First-principles data

With HSE06, we obtain for the (001) surface of Hf2N [Pnnm] (6.4 Å film) (remark: doubtful: it includes the strain energy of another functional's geometry) a surface energy of 2.5 J/m2.
Calculations on the (11-20) As2AuLaZn surface [P3m1] (4.3 Å thick) with PBEsol yield a surface energy of 0.7 J/m2.
With HSE06, we obtain for the (010) CaIrMg2 surface [Cmcm] (10.2 Å thick) (remark: doubtful: it includes the strain energy of another functional's geometry) a surface energy of 0.6 J/m2.
Calculations on the (11-20) CaClNSr surface [R3m] (11.2 Å thick) with HISS (remark: doubtful: it includes the strain energy of another functional's geometry) yield a surface energy of 0.9 J/m2.